Computed values

According to HSE06 hybrid DFT, missing O atom near the interface of amorphous Al₂O₃ with amorphous In₃GaZn₂O₈ (1.3 Å into the amorphous In3GaZn2O8 from interface 1, total charge +2, reaction: H in the O vacancy + H on a nearby anion → the vacancy + H2) (remark: one path at one site in one model; not checked against measurements) has a forward barrier of 1.19 eV, a reverse barrier of 0.59 eV and a reaction energy (final less initial state) of 0.61 eV.
According to PBEsol on rescaled r²SCAN geometries, the V_Ir–O complex in IrAl (space group Pm-3m, no. 221) (O next to 4 Al and 1 Ir, including the vacancy's formation, O taken from O2 gas, removed Ir referred to the pure element) (remark: not checked against measurements; the real crystal is probably full of vacancies, unlike this ideal one) has a solution energy (without zero-point energy) of -1.17 eV and a solution energy (with zero-point energy from r2SCAN) of -1.15 eV.